(101)-oriented alpha-cristobalite SiO₂ with 4.9 Q3 Si-OH surface sites per nm², band of the skeletal bend at CH bonded to two C and Hf (mixed with the bend of CH bonded to two C and Hf; skeletal bend at Hf bonded to five C and three O; the higher in wavenumber of 2 such; 2 modes per cell) at the reacting site before the step O-Hf(C5H5)(OH)2* + H2O → O-Hf(OH)3* + CpH (earlier: HfCp(NMe2)3 binds at O-H and loses NMe2 as HNMe2, then H2O replaces the grafted group's NMe2 with OH, releasing HNMe2 (twice)), simulation cell of 1.6 nm²; rev-vdW-DF2 (remark: such values missed their lab check in r2SCAN+rVV10); intensity-weighted mean harmonic frequency: 833 1/cm
hafnium zirconate (space group Pc), Hᵢ-Hᵢ associate, polar orthorhombic phase, Hf and Zr in alternate (001) planes, charge -2, C1 symmetry, local vibrational mode: the highest of 6; r²SCAN; harmonic vibrational frequency: 1673 1/cm; ω_harm (96-site cell, 1 k-point): 1672 1/cm; harmonic vibrational frequency of the doubly deuterated defect (both H → D): 1195 1/cm
α-germanium, O_Ge, at the measured lattice, charge -1, C2v symmetry, local vibrational mode: the highest of 2, an asymmetric Ge-O-Ge stretch; r²SCAN; harmonic vibrational frequency: 655 1/cm; ω_harm (64-site cell, 1 k-point): 676 1/cm; ω_harm (¹⁶O→¹⁸O at defect O): 621 1/cm
4H-carborundum, defect pair of a Mg-for-Si substitution and a vanadium-for-Si substitution, 4H polytype, charge -1, Cs symmetry, local vibrational mode: the 3rd highest of 5, mostly of atoms other than the defect's Mg, in a phonon gap; RPBE at r2SCAN's lattice (remark: its lab check passed, but had no case like this; the structure may be metastable in r2SCAN); harmonic vibrational frequency: 702 1/cm
amorphous InGaZnO₄ surface with 6.9 OH groups per nm², band of the C-N stretch of NH bonded to C and Si (mixed with the rock of CH3 bonded to C; Si-N stretch of NH bonded to C and Si; one mode per cell) at the reacting site before the step O-H* + O-SiH2(NHtBu)* → (O)2SiH2* + tBuNH2 (earlier: SiH2(NHtBu)2 binds at O-H and loses NHtBu as tBuNH2), simulation cell of 1.2 nm²; rev-vdW-DF2 (remark: such values missed their lab check in r2SCAN+rVV10; one small patch, and a learned potential made the glass); harmonic frequency: 977 1/cm
hydroxylated m-HfO₂(-111) with 2.3 terminal and 2.3 bridging OH groups per nm², band of the antisymmetric In-C stretch of CH3 bonded to In (one mode per cell) at the reacting site after the step O-H* + InMe3 → O-InMe2* + CH4, simulation cell of 1.3 nm²; GGA-PBEsol (remark: such values missed their lab check in r2SCAN+rVV10; another conformer than in r2SCAN+rVV10; noisy force constants; the product may have lower forms); harmonic frequency: 519 1/cm
MgO (space group Fm-3m), B on Mg's site next to Sc on Mg's site, charge +2, Cs symmetry, local vibrational mode: the 3rd highest of 4, mostly of atoms other than the defect's B; r²SCAN (remark: its lab check passed, but had no case like this); harmonic vibrational frequency: 860 1/cm; harmonic LVM frequency for ¹⁰B instead of ¹¹B at the defect B site: 862 1/cm
NH-terminated TiN(111), with NH occupying all the next-layer N sites, loss peak (mostly the N-H stretch of NH bonded to three Ti) in the infrared difference spectrum (after less before, reacting groups only, field normal to the surface, 20 cm-1 line width) of the step N-H* + MoO2Cl2 → N-MoO2Cl* + HCl, simulation cell of 0.9 nm²; r2SCAN+rVV10 (remark: such values missed their lab check in r2SCAN+rVV10; an idealized termination; the product may have lower forms); harmonic frequency: 3495 1/cm
(0001) surface of β-Si₃N₄ bearing 6.0 NH₂ and 6.0 NH per square nanometer, band of the Mo-N stretch of N bonded to C and Mo (mixed with the C-N stretch of N bonded to C and Mo; bend of NH bonded to Mo and Si; one mode per cell) at the reacting site after the step N-H* + Mo(NtBu)2(NMe2)2 → N-Mo(NtBu)2(NMe2)* + HNMe2, simulation cell of 1.5 nm²; r2SCAN+rVV10 (remark: such values missed their lab check in r2SCAN+rVV10; the product may have lower forms); harmonic frequency: 1105 1/cm
bare Ir(111), band of the C-C stretch of CH bonded to two C and Pt (mixed with the bend of CH bonded to two C and Pt; bend of CH bonded to two C, Ir and Pt; the highest in wavenumber of 3 such; one mode per cell) at the reacting site after the step Pt(MeCp)Me3 → C9H15Pt* + H* (Pt(MeCp)Me3 dissociates at a C-H bond of the ring's methyl), 1.0 nm² cell; rev-vdW-DF2 (remark: such values missed their lab check in r2SCAN+rVV10; the product may have lower forms); harmonic frequency: 1394 1/cm
surface-hydroxylated α-Al₂O₃(0001) with bridge-bonded OH at an areal density of 15.3 nm⁻², band of the wag of SiH2 bonded to Cl and O (mixed with the scissor of SiH2 bonded to Cl and O; one mode per cell) at the reacting site after the step O-H* + SiH2Cl2 → O-SiH2Cl* + HCl, simulation cell of 1.4 nm²; rev-vdW-DF2 (remark: such values missed their lab check in r2SCAN+rVV10; the product may have lower forms); harmonic frequency: 886 1/cm
clean W(110) surface, gain peak (mostly the antisymmetric C-H stretch of CH3 bonded to Si) in the infrared difference spectrum (after less before, reacting groups only, field normal to the surface, 20 cm-1 line width) of the step SiMe3(NMe2) → SiMe3* + NMe2*, simulation cell of 1.1 nm²; r2SCAN+rVV10 (remark: such values missed their lab check in r2SCAN+rVV10; the product may have lower forms); harmonic frequency: 3082 1/cm
clean Ru(0001) surface, band of the bend of CH bonded to two C, Pt and Ru (mixed with the C-C stretch of CH bonded to two C, Pt and Ru; the 5th highest in wavenumber of 8 such; 2 modes per cell) at the reacting site after the step Pt(MeCp)Me3 → C9H15Pt* + H* (Pt(MeCp)Me3 dissociates at a C-H bond of the ring's methyl), simulation cell of 1.0 nm²; r2SCAN+rVV10 (remark: such values missed their lab check in r2SCAN+rVV10; the product may have lower forms); intensity-weighted mean harmonic frequency: 1021 1/cm
bare Si₀.₅Ge₀.₅(001)-2×1, gain peak (mostly the symmetric B-H stretch of BH2 bonded to Si) in the infrared difference spectrum (after less before, reacting groups only, field normal to the surface, 20 cm-1 line width) of the step BH3(g) → BH2* + H* (at the two atoms of one dimer (bare Si and bare Si)), simulation cell of 2.5 nm²; r2SCAN+rVV10 (remark: the product may have lower forms); harmonic frequency: 2557 1/cm
wurtzite gallium mononitride, Zn_Ga-Beᵢ associate, charge +1, Cs symmetry, local vibrational mode: the 5th highest of 7, in a phonon gap; r²SCAN (remark: its lab check passed, but had no case like this); harmonic vibrational frequency: 473 1/cm; ν̃_harm (¹⁴N → ¹⁵N at an N 1.75 Å from the defect Be): 470 1/cm
clean Al(111) surface, band of the rock of CH3 bonded to N (the 2nd highest in wavenumber of 3 such; one mode per cell) at the reacting site before the step SiMe3* → SiMe2* + Me* (earlier: SiMe3(NMe2) dissociates at its bond to NMe2), simulation cell of 1.1 nm²; GGA-PBEsol (remark: such values missed their lab check in r2SCAN+rVV10); harmonic frequency: 1105 1/cm
clean Mo(110) surface, band of the symmetric Mo-N stretch of NH2 bonded to two Mo (one mode per cell) at the reacting site before the step NH2* → NH* + H* (earlier: NH2 is adsorbed alone), simulation cell of 1.1 nm²; r2SCAN+rVV10 (remark: such values missed their lab check in r2SCAN+rVV10); harmonic frequency: 515 1/cm; harmonic vibrational frequency upon H-to-D isotopic substitution: 488 1/cm
Si(100)-(2×1):H with one H bonded to each Si of every dimer, band of the bend of CH bonded to two C and Ru (mixed with the C-C stretch of CH bonded to two C and Ru; the 2nd highest in wavenumber of 5 such; 2 modes per cell) at the reacting site after the step Si-H* + Ru(EtCp)(dmpd) → Si-Ru(EtCp)* + Hdmpd (dmpd = 2,4-dimethylpentadienyl), simulation cell of 1.2 nm²; r2SCAN+rVV10 (remark: the product may have lower forms); intensity-weighted mean harmonic frequency: 1219 1/cm